Computed values

Compound  Case  Method  Remark  Segregation energy relative to the most stable site in bulk Ru (negative = favourable) [eV]
boundary diffusion of P in hcp Ru along the (11-22)[1-100] symmetric tilt boundary  -  RPBE  the same calculation in r2SCAN missed its lab check  -0.61
O interface diffusion at the Ru(0001) ∥ TiN(111) CSL interface (N termination)  periodic interface cell with 16:13 surface cells, 13.9° between the lattices, TiN strain 0.3% × 0.3%  GGA-PBEsol  the same calculation in r2SCAN missed its lab check; an idealized interface; some host atoms leave their sites in the lowest form  -1.95